Simulation summary

Calculations on K4Na2AsBi (No. 187) with HSE06 yield a lowest optical phonon at the zone centre (negative if imaginary) of 42.29 cm⁻¹. Calculations on GeSiC2 (No. 187) (+1% axial strain in the [1-100] direction) with rev-vdW-DF2 yield a lowest optical phonon at the zone centre (negative if imaginary) of 42.93 cm⁻¹, a mean lattice thermal conductivity at 300 K of 54.87 W/(m K), a lattice thermal conductivity across the c axis at 300 K of 81.47 W/(m K), a lattice thermal conductivity along the c axis at 300 K of 1.681 W/(m K) and a mean lattice thermal conductivity at 300 K with a single isotope of each element of 58.02 W/(m K).